Crystal  Symmetry  System  Functional  Remark  Result
tetragonal Al4NiPtRu2  #123  Co(Ni) defect, site fraction 1/4  r2SCAN  -  a-axis lattice constant 3.010 Å; c 11.61 Å; average distance from the dopant site to its 14 nearest neighbors 2.719 Å; lattice volume change on a per-atom basis 0.025 %
AgAuPdSn  F-43m  (110) surface, 13.8 Å film  HSE06  doubtful  work function 4.51 eV